Computed values

monoclinic InGaPAs [#6], neutral Ga vacancy defect (site 2 of 3), pure-element reservoirs, 24-atom supercell
functional: r2SCAN
remark: doubtful
formation energy: 3.5 eV

triclinic Si7C4Ge3 [#1], neutral Si vacancy defect (site 6 of 7), pure-element reservoirs, 28-atom supercell
functional: PBEsol
remark: doubtful: the cell, or its vacuum, may be too small for this result
formation energy: 4.2 eV

Cs2NaAlF6 [Fm-3m], neutral F vacancy, 40-atom cell, from the pure elements
functional: HSE06
remark: doubtful: it includes the strain energy of another functional's geometry
formation energy: 6.8 eV

rhombohedral Mg2Cd4ZnSe7 [#160], neutral Cd vacancy defect (site 3 of 4), pure-element reservoirs, 42-atom supercell
functional: PBEsol
remark: doubtful
formation energy: 3.3 eV

SrAl6HfO12 [C2], neutral O vacancy (site 2 of 6), 40-atom cell, from the pure elements
functional: PBEsol
formation energy: 5.9 eV

cubic SrW4O12 [#229], neutral H at an interstitial site, pure-element reservoirs, 34-atom supercell
functional: r2SCAN+SOC
remark: doubtful: it includes the strain energy of another functional's geometry
formation energy: 3.4 eV

HfNb3WC5 [R3m], neutral C vacancy (site 4 of 5), 40-atom cell, from the pure elements
functional: OFR2
remark: doubtful: it includes the strain energy of another functional's geometry
formation energy: -0.1 eV

monoclinic Ga8PAs4Sb3 [#8], neutral Sb-on-As antisite defect (site 2 of 4), pure-element reservoirs, 32-atom supercell
functional: PBEsol
formation energy: 0.4 eV

Zn8SSe7 [P1], neutral Zn vacancy (site 4 of 6), 32-atom cell, from the pure elements
functional: HSE06
remark: doubtful: it includes the strain energy of another functional's geometry
formation energy: 4.4 eV

monoclinic TaNbP2 [#7], neutral interstitial Nb, pure-element reservoirs, 32-atom supercell
functional: r2SCAN
remark: doubtful: a label or description may not fit the structure that was computed
formation energy: 6.9 eV

CaCoGa4 [Pmma], neutral Ga-on-Ca antisite, 24-atom cell, from the pure elements
functional: r2SCAN
formation energy: 2.3 eV

monoclinic Pt3PdTe8 [#12], neutral Pd-on-Te antisite defect (site 3 of 3), pure-element reservoirs, 36-atom supercell
functional: PBEsol
remark: doubtful: the cell, or its vacuum, may be too small for this result
formation energy: 1.0 eV

monoclinic Mg2Cd3S3Te2 [#8], neutral Te vacancy defect (next to 1 Cd and 3 Mg), pure-element reservoirs, 30-atom supercell
functional: PET-OMAD-S (machine-learned potential)
formation energy: 2.8 eV

CdIn2GeN4 [I-42m], neutral Ge vacancy, 32-atom cell, from the pure elements
functional: PET-OMat-S (machine-learned potential)
formation energy: 8.7 eV

orthorhombic Ga3BNP3 [#38], neutral Ga vacancy defect (next to 1 N), pure-element reservoirs, 32-atom supercell
functional: vdW-DF3-opt2
remark: doubtful: it includes the strain energy of another functional's geometry
formation energy: 3.1 eV

cubic ScCu6O8 [#225], neutral Cu vacancy defect, pure-element reservoirs, 30-atom supercell
functional: HSE06
remark: doubtful: it includes the strain energy of another functional's geometry
formation energy: 1.8 eV